DFT results

When In2AgNaTe4 (#121) is calculated with r2SCAN+rVV10, the magnetic moment is 0.00 μ_B/atom. When K3Li5In4 (I222) is calculated with r2SCAN, the magnetic moment is 0.00 μ_B/atom. We ran r2SCAN on Dy4Ba3O9 (#155) (remark: 4f moments left out) and found that its magnetic moment is 0.00 μ_B/atom. We ran rev-vdW-DF2 on SnRbF3 (#160) and found that its magnetic moment is 0.00 μ_B/atom. When LuCaNaF6 (#143) is calculated with HSE06, the magnetic moment is 0.00 μ_B/atom. When suredaite (SnPbS3) is calculated with PBE, the magnetic moment is 0.00 μ_B/atom. We ran r2SCAN on CrNaS (#129) and found that its magnetic moment is 0.00 μ_B/atom. We ran r2SCAN+U on NiBaSiO4 (#33) and found that its magnetic moment is 0.00 μ_B/atom.